Computed values

rock-salt InN (space group Fm-3m) by LDA (VWN) (remark: doubtful: so small a gap may close between the k-points) -> computed E_gap 0.03 eV; vs lab value: InN (P63mc): band gap 0.7 eV (300 K, direct)